Simulation summary

crystal & symmetry & system & method & remark & result & experiment \\
\hline
K5AuCl4 & No. 12 & - & DFT-PBEsol & doubtful & electron band mass 0.84 m₀ & - \\
Cs2TiBr4Cl2 & No. 139 & - & DFT-PBEsol & - & calculated band gap 1.43 eV & - \\
LiSnP & No. 186 & - & PET-OMat-S (machine-learned potential) & - & elastic stiffness coefficient c11 56.10 GPa; elastic stiffness coefficient c12 81.54 GPa; elastic stiffness coefficient c13 4.72 GPa; elastic stiffness coefficient c33 58.78 GPa; elastic stiffness coefficient c44 8.04 GPa & - \\
LuRuIrGa2 & No. 119 & on the lattice of LaRuIrGa2 & DFT-HSE06 & - & N(E) within ~0.2 eV of E_F 0.171 states/eV per atom & - \\
delafossite YCuO2 & R-3m & +0.8% biaxial strain in the (0001) plane & DFT-PBEsol & - & cell volume per atom 15.2 Å^3/atom & - \\
MgZrIrIn & No. 216 & +1.5% biaxial strain in the (001) plane & DFT-HSE06 & - & calculated band gap 1.06 eV & - \\
Sr2Cd2SiGe & No. 99 & on the lattice of Sr2Mg2SiGe & DFT-HSE06 & - & N(E) within ~0.2 eV of E_F 0.160 states/eV per atom & - \\
MgTe & F-43m & +1.6% uniaxial strain along [001] & DFT-HSE06 & - & calculated band gap 3.21 eV & unstrained MgTe (zincblende, F-43m): band gap 3.4 eV (direct, low temperature) \\